DFT results

Rh5CoAl6 (space group Cmmm) / r²SCAN (remark: doubtful) / density of states within about 0.4 eV of the Fermi level 0.293 states/eV per atom
WS2, sheet, +1% biaxial strain in its plane / revPBE / electron affinity 4.0 eV
titanium oxide (TiO2) (space group Fd-3m, #227), at 3 GPa / PBE / lowest optical phonon at the zone centre (negative if imaginary) -98.49 cm⁻¹ / mean electronic relative permittivity 3.196 / long-wavelength refractive index (mean over directions) 1.788 / birefringence (extraordinary less ordinary index) 0.000 [experimental value: TiO2 (orthorhombic) at ambient pressure: refractive index = 2.586 (293 K); TiO2 (rutile, P42/mnm) at ambient pressure: electronic permittivity = 7.37 (weighted mean over directions), size of the birefringence = 0.287 (at 589 nm)]
GeSi2O6 (space group C222, #21) / PBE+D3(BJ) (remark: doubtful) / hole mass (harmonic mean over directions) 3.059 m_e